DFT results

the reaction Rh(acac)(cod)* → Rh(cyclo[CH2CH2CHCHCH2CHCHCH])(acac)* + H* on Rh(211) precovered with 7.3 CO per nm², 1.78 nm² cell, acac: acetylacetonate, cod: 1,5-cyclooctadiene
functional: RPBE//rev-vdW-DF2
remark: the reactant is unbound in this method, so this means little
activation barrier from the adsorbed reactant: 2.26 eV

elementary step *SiCl3I → *SiCl2I + *Cl on the Ni/Si-terminated (010) facet of NiSi in the cell setting with b < a < c
functional: rev-vdW-DF2
remark: this method missed its lab check; only an estimate, as no saddle converged
activation barrier from the adsorbed reactant: 0.18 eV
energy of the transition state relative to the gas-phase reactant: -0.45 eV